Simulation summary

Sr2Ti2Sb2OF2 (space group I4/mmm), (001)-plane biaxial strain: -1%; PBEsol; DOS within ~0.2 eV of EF 0.393 states/eV per atom; E_strain 2.144 meV/atom; mean in-plane normal stress in the tension-positive convention -1.666 GPa
Na4CuBr5 (space group R3m); HSE12; computed band gap 3.45 eV
CaCu2ZnO4 (space group Pmmm); LDA; computed band gap 0.00 eV
C6H10N2O4 (space group Ibam); HSE06+D3; distance from oxygen to the furthest atom in its first coordination sphere 1.264 Å
wurtzite BeO (space group P6_3mc), [11-20], [1-100] shear strain component = +3.6%; MACE-MPA-0 (machine-learned potential); E_strain 3.731 meV/atom; shear stress σs 4.721 GPa
calcium ferrite-type CaAl2O4 (space group Pnma), +3% biaxial strain in the (001) plane, other dimensions held; rigid-ion Morse (force field); E_strain 24.45 meV/atom; mean in-plane normal stress in the tension-positive convention 12.85 GPa
ZrWSe2Te2 (space group P-3m1); r²SCAN+rVV10; volume per atom 25.1 Å3/atom
Y2AsTe (space group R-3m); PBEsol; volume per atom 25.9 Å3/atom
In2GaAlAs4 (space group I-42m); PBEsol; ΔEf -0.27 eV per atom
SrMg2Ag2 (space group I4/mmm); PBEsol; volume per atom 24.2 Å3/atom
Cu2CdHfSe4 (space group I-42m), +1% uniaxial strain parallel to [001]; HSE06; computed lowest direct band-gap energy E_dir 2.125 eV; E_strain 0.212 meV/atom; σ_uniaxial (tensile > 0) 0.325 GPa
C4H8N2S2 (space group C2/c), at 6 GPa; rVV10; computed lowest direct band-gap energy E_dir 3.517 eV
C6H11NO2 (space group P-1), +1.5% uniaxial strain along [010]; r²SCAN+D3(BJ)-ATM (remark: doubtful: a label or description may not fit the structure that was computed); computed lowest direct band-gap energy E_dir 5.372 eV
WO3 (space group P-42_1m), (110)-plane biaxial strain: +1.5%; DD-RSH-CAM; computed lowest direct band-gap energy E_dir 3.016 eV; vs lab value: unstrained WO3 (P21/c): smallest direct gap 3.5 eV (direct optical gap, photoelectrochemical)
Ge2SeTe, two-dimensional crystal, biaxial strain ε∥ = -1.5%; HSE06; computed lowest direct band-gap energy E_dir 1.198 eV; E_strain 3.759 meV/atom; mean in-plane 2D stress (positive = tensile) -0.820 N/m
Ge4SiC5 (space group Cm), +1.5% uniaxial strain along [010]; r2SCAN; computed band gap 0.00 eV